First-principles data

Formula & Symmetry & Case & Functional & Result \\
\hline
LaYSeS & R3m & Sc at the Y position (Sc$_\text{Y}$), 1 in 7 & GAM & mean density of states in a window of roughly ±0.4 eV centred on E$_{F}$ 0.732 states/eV per atom \\
ScIn$_{2}$AlN$_{4}$ & Amm2 & neutral In self-interstitial (In$_\text{i}$), 32-atom cell, from the pure elements & PBEsol & ΔE$_{f}$ 5.07 eV \\